{"compound": "gaseous HfCl(NMe2)3⁺", "system": "doublet, cation of: chlorotris(dimethylamido)hafnium", "method": "ωB97X-D3(BJ)", "hafnium–chlorine distance [angstrom]": 2.349, "min. Hf-N distance (centre to ligand) [angstrom]": 1.985, "maximum centre-to-ligand Hf–N distance [angstrom]": 2.223, "smallest ∠(Cl–Hf–N) [deg]": 106, "maximum Cl–Hf–N valence angle [deg]": 118, "minimum N-Hf-N angle [deg]": 99}
{"compound": "acid hydrolysis of the Sn–O bond in the SnO2 cluster model Sn(OH)3-OSn(OH)3 by aqueous H3O⁺", "system": "hydrolytic pathway, 1 M etchant, 6 added explicit waters", "method": "r²SCAN-D4/SMD//B3LYP-D4", "remark": "this method missed its lab check; the change with temperature is unreliable; the metal has fewer neighbors than in many solids, so may react far more easily than its film; the metal may hold too few waters; ωB97M-V's barriers on metals are below measured ones; forms with a further bridge, which can be much lower, were left out", "common logarithm of the transition-state theory (TST) rate per bond per second in 1 molar etchant at 80 °C": 6.3, "common logarithm of the transition-state theory (TST) rate per bond per second in 1 molar etchant at 160 °C": 7.6}
{"compound": "gas-phase dissociation CuH(dmap)⁺ (rearranged) → Cu(dmap) + H⁺", "system": "dmap: 1-dimethylamino-2-propoxo", "method": "ωB97M-V//ωB97X-D3(BJ)", "remark": "not checked against measurements", "reaction energy for dissociation at 0 K [eV]": 10.58}
{"compound": "the reaction C2H5* → C2H4* + H* on Al-terminated RuAl(100) precovered with 9.3 Al per nm²", "system": "1.07 nm² cell", "method": "rev-vdW-DF2", "r(C···H) of the scissile bond in the transition structure [angstrom]": 1.58, "magnitude of the TS imaginary frequency with the slab atoms held fixed [cm-1]": 1245, "transition-state net Bader charge of the adsorbate [e]": -1.42, "ZPE correction to the forward barrier [eV]": -0.18}
{"compound": "bare (100) face of TiN", "system": "reaction [C5H7O2]* + Mo(NtBu)2(NMe2)2 → NMe2* + [C5H7O2]Mo(NtBu)2(NMe2)* (Mo(NtBu)2(NMe2)2 = bis(tert-butylimido)bis(dimethylamido)molybdenum) at a full inhibitor layer of acetylacetone (enol) (bound by Hacac → C5H7O2* + ½ H2; 3.4 per nm²), slab cell with a surface area of 1.78 nm²", "method": "optB88-vdW//r²SCAN+rVV10", "remark": "not checked against measurements; from a constrained structure, not a true saddle", "ETS − E(separated reactants) [eV]": 4.27}
{"compound": "substitutional Mn on the W site with an adjacent H adatom in freestanding single-layer 2H-WSe2", "method": "rev-vdW-DF2", "remark": "the same atoms are lower as another defect; a lower bound, as the guest's own compounds aren't counted; not checked against measurements", "formation energy when neutral (W-rich, with Mn from α-Mn and H from H2 gas) [eV]": 2.24, "formation energy when neutral (Se-rich, with Mn from α-Mn and H from H2 gas) [eV]": 0.76}
{"compound": "CHCHC(a) → CCHC(a) + H(a) on the Rh(111) surface with a preadsorbed iodine density of 4.0 atoms/nm²", "system": "lateral cell area: 1.01 nm²", "method": "harmonic transition-state theory on optB88-vdW//rev-vdW-DF2", "remark": "the same calculation in rev-vdW-DF2 missed its lab check on clean surfaces' barriers", "base-10 logarithm of the forward reaction rate constant in s⁻¹ at 200 °C": 4.5, "base-10 logarithm of the forward reaction rate constant in s⁻¹ at 300 °C": 6.0, "base-10 logarithm of the forward reaction rate constant in s⁻¹ at 400 °C": 7.1, "lg(k_rev/s⁻¹) at 300 °C, site-normalised, unit coverages": 9.0}
{"compound": "Si(001) with an overlayer of Si3N4", "system": "mean line of the regular Si atoms inside the amorphous Si3N4 in a stack", "method": "HSE06 ΔSCF", "remark": "one small model of the interface; the frozen core made Si's shifts 12% too large in test molecules; includes this model's interface dipole", "Si 2p XPS peak shift towards higher binding energy from the average position inside the elemental silicon [eV]": 2.58}
{"compound": "α-quartz SiO2", "space_group": "P3221", "system": "Cu on Si's site, charge +1, spin 2, about C2 symmetry, nucleus: Cu with 4 O at 1.74 to 1.99 Å, part of the defect and with the most spin", "method": "DD-PBE0 on HSE06 geometries", "remark": "not checked against measurements; a lower, rearranged state exists", "⁶³Cu quadrupole coupling constant CQ [MHz]": -105}
{"compound": "gas-phase reaction MoO2Br2 + Si(OH)2(OSiH3)2 → MoO(OSi(OH)(OSiH3)2)(OH)Br2", "system": "second reactant: a molecular model of a geminal silanol; surface modeled: silica", "method": "ωB97M-V//ωB97X-D3(BJ)", "Eckart transmission coefficient for the highest-energy transition state at 100 °C": 4.3, "Eckart transmission coefficient for the highest-energy transition state at 200 °C": 2.3, "Eckart transmission coefficient for the highest-energy transition state at 300 °C": 1.8, "Eckart transmission coefficient for the highest-energy transition state at 400 °C": 1.5}
{"compound": "scandium-doped tetragonal Hf0.5Zr0.5O2 (space group P42/nmc) with Sc on 6.25% of its cation sites and compensating vacancies on 1.56% of its O sites", "system": "εxx = εyy = 0% referred to the polar phase's (001) plane, this phase's own lowest-energy orientation, one SQS realization, Hf15Zr15Sc2O63", "method": "r2SCAN", "remark": "not checked against measurements", "computed VBM–CBM gap (counting any defect levels) [eV]": 4.49}
{"compound": "CSi", "space_group": "F-43m, No. 216", "system": "vacancy-type Frank partial dislocation, partial with b = 1/3⟨111⟩ bounding a (111) stacking fault, ξ ∥ ⟨110⟩, lowest-energy core of those found, dipole supercell with cores 13 Å apart", "method": "r2SCAN", "remark": "not checked against measurements; the cell has little or no gap, so it may not be converged", "shortest Si-C bond length at the Si core [angstrom]": 1.82, "longest Si–C bond length in the Si dislocation core [angstrom]": 2.11, "minimum Si-Si bond length at the Si core [angstrom]": 2.36, "d_max(Si–Si) at the Si core [angstrom]": 2.47}
{"compound": "adsorbate-free Mo (110) facet", "system": "surface Mo atom (bonded to 10 Mo, and to F of the adsorbate; level with the adsorbate-free surface's top heavy atom; one of 9 alike) beside reacted MoF6 (split into F4Mo (on Mo) and 2 × F (on Mo)), θ = 0.89 nm⁻²", "method": "r²SCAN+rVV10", "remark": "other products may be lower", "min. Mo-Mo bond distance [angstrom]": 2.63, "longest Mo-Mo bond distance [angstrom]": 3.17, "molybdenum–fluorine bond distance to the adsorbate [angstrom]": 2.28}
{"compound": "interstitial O at the coincidence interface of Si-terminated CoSi2(111) with β-Si3N4(0001)", "system": "one solute atom per 0.49 nm², matched at 4:1 surface cells, rotated by 0°, Si3N4 strained by -1.2% and -1.2%", "method": "RPBE", "remark": "the same calculation in r2SCAN missed its lab check; an idealized interface, with no sites tried inside the Si3N4; the fracture surfaces are metastable; includes a transfer of charge that parted faces wouldn't have", "change in Griffith work of interfacial separation per solute atom (Rice-Wang, negative if embrittling), solute on the Si3N4 fracture surface [eV]": 1.91}
{"compound": "gaseous GeClI3⁻", "system": "doublet, anion of: chlorotriiodogermane", "method": "ωB97X-D3(BJ)", "vibrational zero-point energy [eV]": 0.075, "lowest harmonic vibrational wavenumber [cm-1]": 14, "highest normal-mode frequency (harmonic) [cm-1]": 363}
{"compound": "amorphous-phase ZrF4", "system": "reaction Zr* + F* + Hhfac(g) → Zr(hfac)* + HF(g) at a top Zr atom (originally bonded to 6 F), A = 1.39 nm² per surface cell", "method": "r²SCAN+rVV10", "remark": "not checked against measurements; one site of one small amorphous model", "ligand-uptake reaction energy [eV]": -0.29}
{"compound": "amorphous HfO2 surface bearing 6.7 OH groups per nm²", "system": "reaction C2H2N3* + H* → triazole at a full inhibitor layer of 1,2,4-triazole (bound by triazole + OH* → C2H2N3* + H2O; 4.2 per nm²), slab cell with a surface area of 1.19 nm²", "method": "r²SCAN+rVV10", "remark": "one patch of a glass that a learned potential made; other bonds change too", "partial charge of the reacting O atom at the transition state from Bader analysis [e]": -1.33, "partial charge of the reacting H atom at the transition state from Bader analysis [e]": 0.57}
{"compound": "decomposition of surface-bound WO(OH) to surface-bound WO and OH on silicon-terminated tetragonal WSi2(112)", "method": "rev-vdW-DF2", "remark": "this method missed its lab check", "forward barrier Ea,fwd, referenced to the adsorbed reactant [eV]": 0.44}
{"compound": "tetragonal (P42/nmc) ZrO2", "system": "clamped to the polar phase's (001) plane at +2% biaxial strain, in its own lowest orientation", "method": "r²SCAN+rVV10", "remark": "not checked against measurements; the tetragonal cell is distorted, and is tetragonal only on average", "computed VBM–CBM gap [eV]": 4.58}
{"compound": "vacuum-separated Hf0.5Zr0.5O2 (101) slab containing 5 cation planes and constructed from the tetragonal structure (space group P42/nmc)", "system": "indices in the a, b, c = 3.6, 3.6, 5.2 Å setting, Hf/Zr alternating plane by plane, after adsorption of 1 NH3 per side per 45 Å² cell", "method": "one-shot HSE06 on r²SCAN+rVV10 orbitals and geometries", "remark": "not checked against measurements; it may have no barrier to the lower form; only metastable", "E_surf (mean of both faces, relative to the crystal and free NH3 at 0 K) [J/m²]": 0.76, "energy with respect to the bulk monoclinic (P21/c) phase and isolated NH3 at 0 K [meV per cation]": 340.4, "ΔE per adsorbed NH3 with respect to the clean film (negative when adsorption is favored) [eV]": -1.175}
{"compound": "the gas-phase ligand exchange MoF5 + AlH3 → MoHF4 + AlH2F", "method": "ωB97M-V//ωB97X-D3(BJ)", "remark": "not checked against measurements", "enthalpy of reaction at 298 K [kJ/mol]": -102.3, "reaction Gibbs energy ΔrG at 100 °C and 1 bar [kJ/mol]": -106.5, "reaction Gibbs energy ΔrG at 200 °C and 1 bar [kJ/mol]": -108.0, "reaction Gibbs energy ΔrG at 300 °C and 1 bar [kJ/mol]": -109.5, "reaction Gibbs energy ΔrG at 400 °C and 1 bar [kJ/mol]": -111.0}
{"compound": "surface reaction SiHF3_ads → SiF3_ads + H_ads on tetragonal MoSi2(110) terminated by both Mo and Si atoms", "method": "rev-vdW-DF2", "remark": "not checked against measurements", "reaction energy relative to isolated adsorbed species, without coadsorbate interactions [eV]": -0.12}
{"compound": "Si3W5", "space_group": "I4/mcm, No. 140", "system": "native W interstitial (W_i)", "method": "r2SCAN", "remark": "this method missed its lab check on diffusion in compounds; its lowest form is W on Si's site plus Si interstitial; a lower path may exist", "migration barrier in the basal plane [eV]": 2.00, "Q⊥c (formation plus migration), stoichiometric crystal at 300 °C [eV]": 7.26, "basal-plane migration barrier relative to the lowest metastable state on the path [eV]": 1.82, "ETS for migration within the ab plane, with the unreconstructed defect as the energy zero [eV]": 1.27, "Em along c [eV]": 2.39, "Q∥c (formation plus migration), stoichiometric crystal at 300 °C [eV]": 7.65}
{"compound": "S–Ca pair (neutral atoms, isolated)", "system": "calcium projectile, sulfur target at rest, energies in the laboratory system, classical scattering by the repulsive branch of the lowest state identified", "method": "scalar-relativistic r²SCAN", "remark": "not checked against measurements", "nuclear stopping cross-section Sn(E) at E = 225 eV [eV Å²]": 375, "nuclear stopping cross-section Sn(E) at E = 675 eV [eV Å²]": 654, "nuclear stopping cross-section Sn(E) at E = 2250 eV [eV Å²]": 961, "nuclear stopping cross-section Sn(E) at E = 6750 eV [eV Å²]": 1250}
{"compound": "Ir", "space_group": "Fm-3m, No. 225", "system": "V_Ir at the peak of the γ-line for 1/6[11-2] shear on the (111) plane", "method": "PBEsol on r²SCAN geometries", "remark": "not checked against measurements", "E_seg at the site nearest the fault plane, negative for binding [eV]": -0.145}
{"compound": "AlAu", "space_group": "P21/m, No. 11", "system": "Au–vacancy pair on the Al sublattice, lattice parameter β = 92 deg", "method": "r2SCAN", "remark": "not checked against measurements; a lower path may exist", "ΔVm for the hop across (100) [Å^3]": 5.9, "Vineyard prefactor ν₀ for jumps across (100) [THz]": 11, "absolute value of the unstable-mode frequency at the transition state across (100) [THz]": 1.9}
{"compound": "h-BN", "system": "vacancy-H pair (V_B–H_i), at the measured lattice, charge -2, C1 symmetry, local vibrational mode: the only one, mainly a stretch of N-H", "method": "r2SCAN", "remark": "the structure may be metastable in r2SCAN; rough, as the stretch pulls hard on its neighbours", "change in harmonic wavenumber upon deuteration at the defect's H site [cm-1]": -713.0, "H/D wavenumber ratio in the harmonic approximation on deuteration of the defect": 1.354, "harmonic wavenumber shift Δν for ¹⁵N-for-¹⁴N substitution at one nitrogen atom 1.06 Å from the defect's hydrogen [cm-1]": -6.8}
{"compound": "CH3CCH adsorbed on Al-terminated θ-CuAl2(001)", "method": "r²SCAN+rVV10//rev-vdW-DF2", "remark": "the same calculation in rev-vdW-DF2 missed its lab check", "adsorption energy ΔE_ads (exothermic negative) [eV]": -2.45, "E_f (vs. CH4(g), H2(g)) [eV]": 2.86}
{"compound": "an SnS-type monolayer of SnS", "system": "at +4% biaxial strain, uniform polarization reversal at fixed lattice", "method": "HSE06 on r²SCAN+rVV10 geometries", "remark": "not checked against measurements; not at this method's own saddle", "transition barrier between opposite polarization states [meV per 4-atom cell]": 143.59}
{"compound": "aqueous Si(SiH3)3–F + H2O reaction (Si–F cleavage, cluster model of Si following a halogen etch)", "system": "neat H₂O, associative path, 3 added explicit H₂O", "method": "ωB97M-V/SMD//B3LYP-D4", "remark": "this method missed its lab check", "Gibbs free energy of activation ΔG‡ at 25 °C for the greatest climb from the reactants or any previously reached minimum [kJ/mol]": 77.9, "log10 of the reaction rate per bond in 1/s from the Eyring equation for pure water at 25 °C": -0.9}
{"compound": "amorphous TiO2 surface bearing 4.1 OH groups per nm²", "system": "reaction O-H* + TiCl4 → O-TiCl3* + HCl at a full inhibitor layer of acetic acid (bound by AcOH + OH* → C2H3O2* + H2O; 4.1 per nm²), less one molecule per cell,, A = 1.46 nm², P = 10 Pa", "method": "transition-state theory on r²SCAN+rVV10", "remark": "not checked against measurements; one patch of a glass that a learned potential made; with estimated vibrations", "Arrhenius activation energy at 250 °C, relative to the adsorbed state [eV]": 0.37, "log10 A (s⁻¹), reaction from the adsorbed state, 250 °C": 13.1, "lg(k/s⁻¹) for the reaction starting from the adsorbed state, 250 °C": 9.5, "log10 of the reverse rate constant in s⁻¹ at 250 °C": 9.3, "Arrhenius-form activation energy for release of the gaseous product from the surface at 250 °C [eV]": 0.23, "base-10 logarithm of the Arrhenius A factor for release of the gaseous product from the surface, in s⁻¹, at 250 °C": 15.2}
{"compound": "amorphous InGaZnO4 (cooled at 3 K/ps)", "system": "Zn atom (bonded to 4 O at 1.86 to 2.12 Å), defect-free, quenched sample 1", "method": "LAK on r²SCAN geometries", "remark": "such values missed their lab check; a learned potential made the glass", "⁶⁷Zn C_Q [MHz]": 33.5}